When an O atom (bonded to 1 In, 1 Ga and 1 Zn; 3.09 Å from the defect) at interstitial H (charge +1; as a hydroxyl; nearest metals Zn at 2.3 Å, Ga at 2.4 Å, Zn at 2.8 Å, In at 3.0 Å and Ga at 3.1 Å) in amorphous InGaZnO4 (a-InGaZnO4) is calculated with HSE06 on r2SCAN geometries (remark: such values missed their lab check; a learned potential made the glass; the structure isn't a minimum in HSE06; includes a lasting rearrangement of the glass), the ¹⁷O C_Q is 5.38 MHz.